{"formula": "orthorhombic Ga2Se2S", "sg": "Imm2, #44", "case": "at 600 K", "xc": "r²SCAN+rVV10", "v_median of heat carriers along the axis of largest κ [km s⁻¹]": 1.7, "κ-weighted median phonon lifetime for transport along the most conductive direction [ps]": 11}
{"formula": "orthorhombic La4O4Se3", "sg": "Amm2, #38", "case": "at 300 K", "xc": "r2SCAN", "v_median of heat carriers along the axis of largest κ [km s⁻¹]": 1.7, "κ-weighted median phonon lifetime for transport along the most conductive direction [ps]": 8.1}
{"formula": "monoclinic Mn(CO3)2", "sg": "P21/c, #14", "case": "at 600 K", "xc": "r²SCAN+U", "v_median of heat carriers along the axis of largest κ [km s⁻¹]": 3.2, "κ-weighted median phonon lifetime for transport along the most conductive direction [ps]": 2.4}
{"formula": "LiInSi2O6", "sg": "C2/c", "case": "at 600 K", "xc": "r2SCAN", "v_median of heat carriers along the axis of smallest κ [km s⁻¹]": 2.3, "median τ of heat-carrying phonons along the direction of lowest κ [ps]": 5.5}